Formula  Space group  Case  Method  Remark  Density of states within about 0.2 eV of the Fermi level [states/eV per atom]
IrRh3Cu3  P6_3/m  (0001)-oriented surface, 6.5 Å film  DFT-PBEsol  -  1.222
Sc3Pd2Cu  P4/mmm  (110) surface, 9.2 Å film  TM  doubtful  0.704
Au7Ag5  C2/m  (010)-oriented surface, 4.3 Å film  DFT (LDA)  -  0.293
Ti5Ru4Al  P4/mmm  (110) surface, 6.5 Å film  DFT-r2SCAN  -  0.797
Ag3InGa3  P6_3/mmc  (0001)-oriented surface, 4.7 Å film  DFT-r2SCAN  doubtful  0.356
NbAuAl  P6_3/mmc  (11-20)-oriented surface, 6.6 Å film  DFT-PBEsol  -  0.623
Nb3Mo2Ru  Cmmm  (010)-oriented surface, 20.2 Å film  GAM  -  0.725
aluminum diboride  -  slab cut parallel to the (11-20) plane, about 8 Å thick, with Cd for the outermost Al  MS-PBEl  -  0.211